Calculated properties

compound	space group	method	V/N [Å³ per atom]
berndtite (SnS2)	#164	MACE-MPA-0+D3(BJ) (machine-learned potential)	22